DFT results

Al1 Ge2 La1 Ti1 in I-4m2 by PBEsol (remark: doubtful) => room-temperature resistivity 71.9 uOhm cm
Ag1 Au2 Zn1 in R-3m by PBEsol => room-temperature resistivity 5.3 uOhm cm
Hf3ZrC2N2 in P-6m2 by r²SCAN => room-temperature resistivity 33.5 uOhm cm
C1 N1 Nb2 in Cmc21 by PBEsol => room-temperature resistivity 19.6 uOhm cm